## BaAgAlF6 (space group P312), P = 3 GPa
DFT-r2SCAN results
energy at which optical absorption first reaches 10 per micrometre: 6.868 eV
power reflection coefficient at 589 nm: 3.978 %
refractive index at 589 nm: 1.498
extinction coefficient k at 589 nm: 0.000
refractive index at 193 nm: 1.690
extinction coefficient k at 193 nm: 0.047

## Rb2CuNiCl6 (space group P-3m1)
DFT-PBEsol results
remark: doubtful
average volume per atom: 23.5 Å³/atom

## ZrZnInAl (space group Pmmm)
MS-B86bl results
E_f: -0.40 eV per atom

## C7H7Cl2CuN7 (space group P-1), at 1.5 GPa
r2SCAN+D3(BJ) results
net spin moment: 0.04 Bohr magnetons per atom